TlSbO3 in P2_13, no. 198 | HSE06 hybrid DFT | calculated bandgap: 1.59 eV